Simulation summary

When VSi₂ (#180) (stoichiometric composition) is calculated with PBEsol + transition-state theory with r2SCAN vibrations (remark: the same calculation in r2SCAN missed its lab check on diffusion in compounds; leaves out a mechanism that could be faster; a lower path may exist), the local Arrhenius slope −k_B ∂ln D/∂(1/T) at 300 °C for net-transport, non-tracer D of whole formula units along c is 6.91 eV, the common logarithm of the c-axis net-transport diffusivity (not the tracer value) of whole formula units in cm²/s at 100 °C is -90.9, the common logarithm of the c-axis net-transport diffusivity (not the tracer value) of whole formula units in cm²/s at 300 °C is -58.4 and the common logarithm of the c-axis net-transport diffusivity (not the tracer value) of whole formula units in cm²/s at 400 °C is -49.3.
We ran PBEsol + transition-state theory with r2SCAN vibrations on Al₃Ti (#139) (stoichiometric composition, Strukturbericht D0_22) (remark: the same calculation in r2SCAN missed its lab check on diffusion in compounds) and found that its activation energy for net-transport (non-tracer) diffusion of whole formula units in the basal plane at 300 °C is 4.19 eV, its common logarithm of the basal-plane net-transport diffusivity (not the tracer value) of whole formula units in cm²/s at 100 °C is -56.0, its common logarithm of the basal-plane net-transport diffusivity (not the tracer value) of whole formula units in cm²/s at 300 °C is -36.2 and its common logarithm of the basal-plane net-transport diffusivity (not the tracer value) of whole formula units in cm²/s at 400 °C is -30.8.